Q: What does r²SCAN+rVV10 give for rhombohedral Hf₄CN₃ in #166 (remark: doubtful: it includes the strain energy of another functional's geometry)?
A: The ΔE relative to C2/m (form 1) is 13.37 meV per atom.